| formula | symmetry | functional | volume per atom [Å^3/atom] |
|---|---|---|---|
| CoAg4S3 | R-3, No. 148 | r2SCAN+rVV10 | 17.0 |
| rhodium vanadate (RhVO4) | Cmcm, No. 63 | r²SCAN | 12.0 |
| Tc2SrK2O5F2 | P21/m, No. 11 | r²SCAN | 15.0 |
| In2BiYO6 | R3, No. 146 | r2SCAN+rVV10 | 13.8 |
| AlMgSr2N3 | P63mc, No. 186 | r²SCAN | 15.7 |
| Si2Bi2Se | P-1, No. 2 | r2SCAN+rVV10 | 28.9 |
| MnAcNdLaPO3Te | P4/nmm, No. 129 | HSE06 | 20.9 |
| Be2N3O9F | C2, No. 5 | r2SCAN+rVV10 | 15.9 |
| La2HfO4 | Cm | r²SCAN | 17.4 |
| SrSnO | P21/m | r²SCAN | 24.1 |
| SnZnCu2O4 | Cmcm, No. 63 | r2SCAN+rVV10 | 12.1 |
| Pd6CoB3 | P63mc, No. 186 | r²SCAN | 12.0 |
| Mg3ScAlN4 | Pna21 | r²SCAN | 12.4 |
| Ni2SiTe4 | C2/m | r2SCAN+rVV10 | 24.0 |
| LiNiB | P21/c | r²SCAN | 10.5 |
| Co2MnSi2 | C2/m, No. 12 | r²SCAN | 12.1 |